non-crystalline InGaZnO4 formed by cooling at 3 kelvin per picosecond, O atom (of a hydroxyl; neighbours Zn at 1.97 Å (which has 4 O), Zn at 1.99 Å (5 O); H at 0.972 Å; 0.97 Å from the defect) at interstitial H (charge +1; as a hydroxyl; nearest metals Zn at 2.4 Å, Zn at 2.5 Å, In at 2.7 Å, Ga at 2.7 Å and Zn at 2.8 Å) by r²SCAN ΔSCF (remark: a learned potential made the glass; includes a lasting rearrangement of the glass; without the cell's charged background, about 0.2 eV higher per unit of positive charge) => O 1s chemical shift in binding energy, referenced to the average of all O sites in the defect-free film 1.32 eV